Computed values

gas-phase TaCl⁺ production via e⁻ + TaCl(NH₂) → TaCl⁺ + NH₂ + 2e⁻
functional: r²SCAN-D4//ωB97X-D3(BJ)
remark: not checked against measurements; a ground state's spin is unsure
thermochemical threshold E_th(0 K): 11.96 eV

gas-phase negative ion formation via e⁻ + ScCl₂ → ScCl + Cl⁻
functional: B2GP-PLYP-D3(BJ)//ωB97X-D3(BJ)
remark: not checked against measurements; a ground state's spin is unsure
thermochemical threshold E_th(0 K): 1.45 eV

gas-phase dissociative electron attachment e⁻ + VCl3(SMe) → VCl2(SMe)⁻ + Cl
functional: ωB97M-V//ωB97X-D3(BJ)
remark: not checked against measurements; far from the other functionals
thermochemical threshold E_th(0 K): 0.48 eV

the gas-phase dissociative ionization e⁻ + GeHI3 → GeI3 + H⁺ + 2 e⁻
functional: PBE0-D3(BJ)//ωB97X-D3(BJ)
remark: not checked against measurements
thermochemical threshold E_th(0 K): 16.44 eV

free-electron attachment to gas-phase Ir(NH₃) producing the atomic iridium anion and neutral NH₃
functional: CCSD(T)//ωB97X-D3(BJ)
remark: not checked against measurements
thermochemical threshold E_th(0 K): -0.60 eV

gas-phase dissociative ionization e⁻ + AsH2Ph → AsHPh + H⁺ + 2 e⁻
functional: r²SCAN-D4//ωB97X-D3(BJ)
remark: not checked against measurements
thermochemical threshold E_th(0 K): 16.45 eV

the gas-phase dissociative ionization e⁻ + NbF5(NH3) → NbF5 + NH3⁺ + 2 e⁻
functional: ωB97M-V//ωB97X-D3(BJ)
remark: not checked against measurements
thermochemical threshold E_th(0 K): 11.31 eV

gas-phase dissociative electron attachment e⁻ + Ru(allyl)Cl(CO)2 → Ru(allyl)Cl(CO)⁻ + CO
functional: B2GP-PLYP-D3(BJ)//ωB97X-D3(BJ)
remark: not checked against measurements
thermochemical threshold E_th(0 K): -0.38 eV

reaction SnCl₃(NH₂)(g) + e⁻ → SnCl₂(NH₂)⁺(g) + Cl(g) + 2e⁻
functional: ωB97M-V//ωB97X-D3(BJ)
remark: not checked against measurements
thermochemical threshold E_th(0 K): 11.61 eV

the gas-phase ion-pair formation e⁻ + ZrFCl2 → ZrCl2⁺ + F⁻ + e⁻
functional: PBE0-D3(BJ)//ωB97X-D3(BJ)
remark: not checked against measurements
thermochemical threshold E_th(0 K): 10.68 eV

the gas-phase dissociative ionization e⁻ + MoSF3 → MoF3 + S⁺ + 2 e⁻
functional: ωB97M-V//ωB97X-D3(BJ)
remark: not checked against measurements
thermochemical threshold E_th(0 K): 14.01 eV

reaction GeBr₂(g) + e⁻ → GeBr⁺(g) + Br(g) + 2e⁻
functional: r²SCAN-D4//ωB97X-D3(BJ)
remark: not checked against measurements
thermochemical threshold E_th(0 K): 10.91 eV

gas-phase ion-pair formation e⁻ + Ge(OH)(hfac) → Ge(hfac)⁺ + OH⁻ + e⁻, hfac: hexafluoroacetylacetonato
functional: ωB97M-V//ωB97X-D3(BJ)
remark: not checked against measurements
thermochemical threshold E_th(0 K): 9.17 eV

reaction ZrCl₃Br(g) + e⁻ → ZrCl₃⁺(g) + Br(g) + 2e⁻
functional: PBE0-D3(BJ)//ωB97X-D3(BJ)
remark: not checked against measurements
thermochemical threshold E_th(0 K): 12.02 eV

gas-phase dissociative ionization e⁻ + Al(MeCp)Me → AlMe⁺ + MeCp + 2 e⁻
functional: r²SCAN-D4//ωB97X-D3(BJ)
remark: not checked against measurements
thermochemical threshold E_th(0 K): 9.69 eV

gas-phase Se(OH)⁺ production via e⁻ + Se(OH)₂ → Se(OH)⁺ + OH + 2e⁻
functional: CCSD(T)//ωB97X-D3(BJ)
remark: not checked against measurements
thermochemical threshold E_th(0 K): 12.04 eV

the gas-phase dissociative electron attachment e⁻ + RuH(CO) → Ru(CO)⁻ + H
functional: ωB97M-V//ωB97X-D3(BJ)
remark: not checked against measurements
thermochemical threshold E_th(0 K): 1.88 eV

gas-phase dissociative ionization e⁻ + La(vinyl)Cl2 → La(vinyl)Cl⁺ + Cl + 2 e⁻
functional: r²SCAN-D4//ωB97X-D3(BJ)
remark: not checked against measurements
thermochemical threshold E_th(0 K): 10.68 eV

gas-phase dissociative ionization e⁻ + Ru(PhEt)(C4H6) → Ru(C4H6)⁺ + PhEt + 2 e⁻, PhEt: ethylbenzene, ligand: butadiene
functional: B2GP-PLYP-D3(BJ)//ωB97X-D3(BJ)
remark: not checked against measurements
thermochemical threshold E_th(0 K): 9.99 eV

gas-phase dissociative ionization e⁻ + Rh(Me-amd)2 → Rh(Me-amd)⁺ + Me-amd + 2 e⁻, Me-amd: N,N'-dimethylacetamidinato
functional: r²SCAN-D4//ωB97X-D3(BJ)
remark: not checked against measurements
thermochemical threshold E_th(0 K): 10.16 eV

gas-phase ion-pair formation e⁻ + Ni(PMe3) → Ni⁻ + PMe3⁺ + e⁻
functional: B2GP-PLYP-D3(BJ)//ωB97X-D3(BJ)
remark: not checked against measurements; the double hybrid and the other functionals disagree; a ground state's spin is unsure
thermochemical threshold E_th(0 K): 9.03 eV

the gas-phase ion-pair formation e⁻ + Cr(PF3) → Cr⁺ + PF3⁻ + e⁻
functional: r²SCAN-D4//ωB97X-D3(BJ)
remark: not checked against measurements
thermochemical threshold E_th(0 K): 7.74 eV

dissociative attachment process e + CFClBrI → I + CFClBr⁻ in the gas phase
functional: ωB97M-V//ωB97X-D3(BJ)
remark: not checked against measurements
thermochemical threshold E_th(0 K): -0.40 eV

gas-phase negative ion formation via e⁻ + RuI₂(CO)₂ → RuI(CO)₂ + I⁻
functional: r²SCAN-D4//ωB97X-D3(BJ)
remark: not checked against measurements
thermochemical threshold E_th(0 K): -0.78 eV

the gas-phase ion-pair formation e⁻ + FeMe2 → FeMe⁺ + CH3⁻ + e⁻
functional: r²SCAN-D4//ωB97X-D3(BJ)
remark: not checked against measurements
thermochemical threshold E_th(0 K): 9.57 eV

the gas-phase dissociative ionization e⁻ + SiH3(OSiMe3) → SiH3⁺ + OSiMe3 + 2 e⁻
functional: B2GP-PLYP-D3(BJ)//ωB97X-D3(BJ)
remark: not checked against measurements
thermochemical threshold E_th(0 K): 13.56 eV

gas-phase dissociative electron attachment e⁻ + InMe(acac) → InMe + acac⁻, acac: acetylacetonato
functional: B2GP-PLYP-D3(BJ)//ωB97X-D3(BJ)
remark: not checked against measurements
thermochemical threshold E_th(0 K): -0.33 eV

dissociative attachment process e + CuF(NH₂) → F + Cu(NH₂)⁻ in the gas phase
functional: PBE0-D3(BJ)//ωB97X-D3(BJ)
remark: not checked against measurements; the double hybrid and the other functionals disagree
thermochemical threshold E_th(0 K): 3.54 eV

the gas-phase dissociative electron attachment e⁻ + MoHF4 → MoHF3 + F⁻
functional: ωB97M-V//ωB97X-D3(BJ)
remark: not checked against measurements
thermochemical threshold E_th(0 K): 0.45 eV

process CHClI(g) + e⁻ → CHCl(g) + I⁺(g) + 2e⁻
functional: PBE0-D3(BJ)//ωB97X-D3(BJ)
remark: not checked against measurements; a ground state's spin is unsure
thermochemical threshold E_th(0 K): 13.03 eV

gas-phase dissociative ionization e⁻ + BEt2Cl → BEtCl + C2H5⁺ + 2 e⁻
functional: ωB97M-V//ωB97X-D3(BJ)
remark: not checked against measurements
thermochemical threshold E_th(0 K): 12.40 eV

electron-induced dipolar dissociation of gaseous ZnH(NH₂) into ZnH⁺ and NH₂⁻
functional: CCSD(T)//ωB97X-D3(BJ)
remark: not checked against measurements
thermochemical threshold E_th(0 K): 10.83 eV